1. Ca2PdCu4Ga3 [P-4m2, No. 115]: r2SCAN meta-GGA plasma frequency 5.75 eV, rms Fermi velocity 7.25 ×10⁵ m/s, resistivity times mean free path 11.2 ×10⁻¹⁶ Ω m², lowest plasma frequency 4.52 eV, highest plasma frequency 6.27 eV, resistivity times mean free path along best axis 9.45 ×10⁻¹⁶ Ω m²
2. rock salt ytterbium(II) oxide: r2SCAN meta-GGA elastic constant (C11) 295 GPa, elastic constant (C12) 50.8 GPa, elastic constant (C44) 81.1 GPa
3. EuReH9 [P6_3/mmc, No. 194]: r2SCAN meta-GGA nearest neighbours (Re–H) 1.66 Å, nearest neighbours (Eu–H) 2.57 Å
4. C10H18MnN4O10 [C2/m, No. 12]: r²SCAN+U+rVV10 (remark: elastically unstable) elastic constant (C44) 3.1 GPa, elastic constant (C55) 18.4 GPa, elastic constant (C66) -0.5 GPa, elastic constant (C15) -28.1 GPa, elastic constant (C25) -4.1 GPa, elastic constant (C35) -4.4 GPa
5. La4Au [I4/mmm, No. 139]: r2SCAN meta-GGA reflectance (450 nm) 66 %, reflectance (550 nm) 62 %, reflectance (633 nm) 61 %, reflectance (650 nm) 61 %
6. KCoB4O6F3 [P2_1/c, No. 14]: r²SCAN+U quadrupole coupling size (Co) 98.6 MHz, highest NQR line (Co) 20.9 MHz
7. Hg2Te2Cl [P-1, No. 2]: r²SCAN+rVV10 nearest neighbours (Hg–Te) 2.69 Å, nearest neighbours (Hg–Cl) 2.82 Å
8. MgIn6WO12 [P-1]: r²SCAN+U volume 13 Å³/atom
9. Sr3Ir2Ga9 [Immm, No. 71]: r2SCAN meta-GGA unscreened plasma energy of free electrons 3.28 eV, least unscreened plasma energy over polarisations 2.32 eV, lowest plasmon 13.41 eV, plasmonic quality −ε1/ε2 at 633 nm 0.04, sunlight absorbed by an opaque piece 43 %, daylight through a 10 nm film 26 %
10. Rb3LaTm2S6 [C2/m]: r²SCAN+rVV10 (remark: 4f levels left out) energy above hull 11 meV/atom, density 4.66 g/cm³
11. Ba2Pd4ZnIn3 [P-4m2, No. 115]: r2SCAN meta-GGA electrons per atom (filled shells, In 5s) 1.4, band centre from the Fermi level (filled shells, In 5s) -5.56 eV, electrons per atom (filled shells, In 5p) 2.2, band centre from the Fermi level (filled shells, In 5p) -2.35 eV
12. Ra2InSbO6 [Fm-3m]: r2SCAN meta-GGA electron density of states mass 0.18 m_e, effective density of conduction states at 300 K 1.9e+18 per cm³, distance to the next conduction band 4.79 eV, hole mass 2.3 m_e, hole density of states mass 9.5 m_e, effective density of valence states at 300 K 7.4e+20 per cm³
13. CsLa(SeO4)2 [P-3, No. 147]: r2SCAN meta-GGA computed least direct gap 4.99 eV
14. Al2MoO6 [P4_2/mnm, No. 136]: r2SCAN meta-GGA electron mass (in the ab plane) 2.0 m_e, electron mass (along c) 0.62 m_e
15. SrLaRh2O6 [Imm2, No. 44]: r2SCAN meta-GGA states at the Fermi level 0.39 per eV per atom
16. Zr4Co2In3Sn2 [P2/m, No. 10]: r2SCAN meta-GGA plasma frequency 2.49 eV, rms Fermi velocity 3.26 ×10⁵ m/s, resistivity times mean free path 27.6 ×10⁻¹⁶ Ω m², lowest plasma frequency 2.00 eV, highest plasma frequency 3.07 eV, resistivity times mean free path along best axis 18.1 ×10⁻¹⁶ Ω m²
17. HfFe3Ge2 [P6_3/mmc, No. 194]: r2SCAN meta-GGA net magnetic moment 0.0 μB/atom
18. BaAgAlGe2 [I-4m2]: r2SCAN meta-GGA computed band gap 0.0 eV
19. Pt2Cu5Ga [Pbam, No. 55]: r2SCAN meta-GGA mean Bader basin volume (Pt) 18.1 Å³, mean Bader basin volume (Cu) 11.0 Å³, mean Bader basin volume (Ga) 11.1 Å³
20. La2Y2Ag [I4/mmm, No. 139]: r2SCAN meta-GGA colour CIELAB (L*) 81, colour CIELAB (a*) -1, colour CIELAB (b*) -4, colour CIELAB (C*) 4
21. KBi(CO3)2 [C2/c, No. 15]: r²SCAN with spin–orbit coupling valence spin splitting 0.00 meV, valence spin splitting coefficient α 0.00 eV Å, conduction spin splitting 0.00 meV, conduction spin splitting coefficient α 0.00 eV Å
22. CaIrZnGa [Amm2, No. 38]: r2SCAN meta-GGA resistivity times mean free path along worst axis 70.2 ×10⁻¹⁶ Ω m²
23. Mg2Au3Al [Cmmm, No. 65]: r2SCAN meta-GGA states at Fermi level with spin-orbit coupling 0.26 per eV per atom
24. Hf2Rh2BiSb [Pm, No. 6]: r²SCAN with spin–orbit coupling valence spin splitting 15 meV, valence spin splitting coefficient α 0.21 eV Å, conduction spin splitting 18 meV, conduction spin splitting coefficient α 0.18 eV Å